[HSE06] Sc2CoRu2Ir in C2/m (remark: doubtful: the reference from which the result counts may be unsound): ΔE_mix vs. R-3m Sc2Ru3Ir and R-3m Sc2Co3Ir = -193.1 meV per atom